Ni3Fe (Cmmm) by LDA -> density of states within about 0.4 eV of the Fermi level 1.183 states/eV per atom, spin polarisation near the Fermi level -49.79 %, largest spin moment on one atom 2.520 μB; vs expt.: Ni3Fe (Cu3Au type, Pm-3m): ordered moment 2.97 μB (for Fe, ordered, neutron diffraction)
CSi₃ (P3m1), Al at the C position (site 1 of 2), 1 in 8 by GFN1-xTB (tight binding) -> density of states within about 0.4 eV of the Fermi level 0.164 states/eV per atom
PtAuSn₂ (P3̄m1), In at the Sn position, 1 in 18 by PBE -> density of states within about 0.4 eV of the Fermi level 0.419 states/eV per atom
Zr₂TaC (P6₃/mmc), neutral interstitial Ta, 32-atom cell by r2SCAN -> density of states within about 0.4 eV of the Fermi level 0.618 states/eV per atom
Tl₂VCS (P6̄m2), N at the C position, 1 in 7 by PBE -> density of states within about 0.4 eV of the Fermi level 0.451 states/eV per atom, spin polarisation near the Fermi level 53.28 %, net spin moment of the cell 7.26 μB, largest spin moment on one atom 1.197 μB
PtNi3Si4 (Pmc21), Sn substituting for Si (site 2 of 4), 6.25% Sn by PBEsol -> density of states within about 0.4 eV of the Fermi level 0.284 states/eV per atom
BaPd₂NSb (P4mm) by PBE -> density of states within about 0.4 eV of the Fermi level 0.579 states/eV per atom
CaTi₂S₄ (P2/m), Pb at the Ti position (site 2 of 2), 25% Pb by vdW-DF2 -> density of states within about 0.4 eV of the Fermi level 0.528 states/eV per atom